Computed values

Formula  Space group  Case  Functional  Remark  Result
intermetallic SrCa2Zn2Ga7  R-3m  -  r²SCAN  -  transverse speed of sound in a polycrystal 2.532 km/s; elastic Debye temperature 309.4 K
titanium copper antimonide (TiCuSb)  I4/mmm  (001) surface, 13.4-Å-thick slab  HSE  -  density of states within about 0.2 eV of the Fermi level 0.504 states/eV per atom
zinc gallium tin antimonide (ZnGaSnSb3)  Imm2  neutral Sb monovacancy (next to 2 Sn and 2 Zn), 30-atom cell, μ_i = μ_i(pure element)  r2SCAN+SOC  doubtful: it includes the strain energy of another functional's geometry  formation energy 1.2 eV
Bi2SSe2  Pnma  (010) surface, 4.1 Å film  GGA-PBEsol  -  surface energy 0.3 J/m²
Al3In3As4Sb2  Cm  -  HSE  -  computed widest gap near the Fermi level 0.639 eV; computed gap between filled and empty levels 0.639 eV
TaInOBr4  C2  -  GGA-PBEsol  doubtful: it includes the strain energy of another functional's geometry  formation energy -1.4 eV per atom
(100)-oriented intermetallic Ti2Ni2CuAl5 surface  P4/mbm  17.4-Å-thick slab  MACE-MPA-0 (machine-learned potential)  -  surface energy 1.8 J/m²
intermetallic TiNi2Cu  Pmmn  -  PET-OMat-S (machine-learned potential)  -  formation energy -0.3 eV per atom